First-principles data

With r2SCAN+rVV10, we obtain for initially bare monoclinic HfO2(-111), after adsorbing 10.7 HCl per nm² (1.31 nm² cell) (remark: a rebuilt layer, which a real surface needn't reach; from a provisional projection) a mean Cl-Hf ICOHP (added Cl bonded to 1 Hf) of -4.63 eV and a mean Cl-Hf bond order ICOBI (added Cl bonded to 1 Hf) of 0.76.